DFT results

In2SSeTe, neutral Se antisite on the Te site in a sheet, 35-atom simulation cell, with respect to the elemental phases / HSE (remark: doubtful: it includes the strain energy of another functional's geometry) / formation energy -0.66 eV
Sr2MgPt4Ga3 in P-4m2, neutral Pt-on-Ga antisite (8-fold site), 40-atom cell, from the pure elements / r2SCAN+SOC (remark: doubtful: it includes the strain energy of another functional's geometry) / formation energy 0.45 eV
MnCo2Ge in P4/mmm, neutral Co-on-Ge antisite, 32-atom cell, from the pure elements / GGA-PBEsol / formation energy 1.38 eV
NiPt5Ge3 in Cm, neutral Pt antisite on the Ge site (next to 1 Ni and 8 Pt), 27-atom simulation cell, with respect to the elemental phases / PET-MAD-S 1.6 (machine-learned potential) / formation energy 1.14 eV
Zn3HgS3Te in R3m, neutral vacancy on the Zn sublattice (site 2 of 3), 32-atom simulation cell, with respect to the elemental phases / GGA-PBEsol (remark: doubtful) / formation energy 1.27 eV
Pt3Fe5 in Cmmm, neutral vacancy on the Fe sublattice (site 3 of 3), in the platinum-rich limit, using a cell of 32 atoms / GGA-PBEsol / formation energy 1.46 eV
GaPd6Ba2As in R-3m, neutral Ga self-interstitial, 30-atom simulation cell, with respect to the elemental phases / GGA-PBEsol / formation energy 0.20 eV
Cu2Ni3La in P6/mmm, neutral La self-interstitial, 36-atom simulation cell, with respect to the elemental phases / TM (remark: doubtful: it includes the strain energy of another functional's geometry) / formation energy 0.55 eV
TiSbTe in C2/m, neutral Ti antisite on the Te site, 30-atom simulation cell, with respect to the elemental phases / PET-MAD-S 1.6 (machine-learned potential) / formation energy 2.71 eV
Ga7AlTe4Se4 in P3m1, neutral Se-on-Ga antisite (site 6 of 7), 48-atom cell, from the pure elements / rVV10 / formation energy 2.03 eV
K2CrOF5 in C2/c, neutral He interstitial, 36-atom cell, from the pure elements / HSE (remark: doubtful: it includes the strain energy of another functional's geometry) / formation energy 0.38 eV
Au2CoSc3 in P4/mmm, neutral Au antisite on the Sc site (14-fold site), 24-atom simulation cell, with respect to the elemental phases / BEEF-vdW (remark: doubtful: it includes the strain energy of another functional's geometry) / formation energy 0.60 eV
CsAlTe3 in P21/c, neutral Te interstitial, 40-atom cell, from the pure elements / HSE (remark: doubtful: it includes the strain energy of another functional's geometry) / formation energy 1.08 eV
Ag2In2GeO6 in C2/m, neutral In vacancy, 33-atom cell, from the pure elements / LDA (remark: doubtful: it includes the strain energy of another functional's geometry) / formation energy 6.58 eV
LaIr2GaGe in P4/nmm, neutral Ga interstitial, 30-atom cell, from the pure elements / GGA-PBEsol / formation energy 2.61 eV
NbW3SSe7 in Pm, neutral Se-on-W antisite (site 2 of 3), 24-atom cell, from the pure elements / r2SCAN+rVV10 (remark: doubtful: the cell, or its vacuum, may be too small for this result) / formation energy 4.85 eV